Simulation summary

Crystal; Space group; Method; Result
AgTaF6; P42/mcm; HSE06; computed band-gap energy 5.7 eV
TiTa3S8; R3m; r2SCAN+rVV10; enthalpy of formation -1.2 eV per atom
Zr6OsPd2; P-62m; PBEsol; enthalpy of formation -0.4 eV per atom
PdAuSn8; C222; r2SCAN; enthalpy of formation -0.1 eV per atom